- Li2Ba2ZrS5 [C2/m]: HISS+SOC electron effective mass 0.54 m_e
- SnSb3Te6 [Cm]: rVV10 lowest optical phonon frequency at Γ (imaginary shown as negative) 31.76 cm^-1
- stannite Cu2ZnSnS4, substitutional Si impurity at the Cu site, substitution level 1/8: r2SCAN+D3(BJ)-ATM calculated widest band gap in the vicinity of the Fermi level 0.461 eV, calculated E_LUMO − E_HOMO 0.000 eV
- Fr2WF6 [Fm-3m], neutral Fr self-interstitial, periodic cell with 36 atoms: TM (remark: doubtful: the average over energy may be far from the value at the Fermi level itself, and can even change the other way) density of states N(E) averaged over approximately EF ± 0.4 eV 0.906 states/eV per atom
- SrPdCuGe2 (100) surface [I-4m2], film 8.6 angstroms in thickness: LDA workfunction 4.12 eV
- NiAs-type AlAs [P63/mmc], substitutional Zn impurity at the Al site, substitution level 1/18: BEEF-vdW density of states N(E) averaged over approximately EF ± 0.4 eV 0.258 states/eV per atom
- Au6CuInSn8 [P-3m1], neutral Au vacancy (next to 1 Au and 6 Sn), relative to the pure elements, supercell of 48 atoms: r2SCAN (remark: doubtful) formation energy 0.98 eV
- CoCu5Al4 (010) surface [C2/m], film 4.0 angstroms in thickness: HSE06 (remark: doubtful: it includes the strain energy of another functional's geometry) E_surf 1.37 J/m²